Simulation summary

r²SCAN gives bismuth at the lanthanum position (BiLa) in hexagonal lanthanum(III) oxide (charge state +2, at the O site coordinated by 4 La at 2.37–2.45 Å) (remark: such values missed their lab check, which had only other elements) a La 3d XPS binding energy shift from the pristine host (initial-state approximation, one atom 2.6 Å away from the defect center) of 0.20 eV, an initial-state La 3d core-level shift (CLS) in binding energy vs. pristine bulk, mean over 2 atoms 2.7 Å from the defect centre of 0.20 eV, a La 3d XPS binding energy shift from the pristine host (initial-state approximation, one atom 4.2 Å away from the defect center) of 0.15 eV and an initial-state La 3d core-level shift (CLS) in binding energy vs. pristine bulk, mean over 2 atoms 4.3 Å from the defect centre of 0.41 eV.